Computed values

When a Ga-site vacancy close to the Al2O3/In0.5Ga0.5As(001) interface (As-terminated substrate) (interface 1 (Al2O3 on the upper As-terminated In0.5Ga0.5As(001) face), 5.4 Å into the In0.5Ga0.5As) is calculated with HISS (remark: one site in one model; a metastable level in HSE06; the same calculation in HSE06 missed its lab check), the transition level above valence band of In0.5Ga0.5As (-1/-2) is 0.70 eV and the transition level above valence band of In0.5Ga0.5As (-2/-3) is 0.74 eV.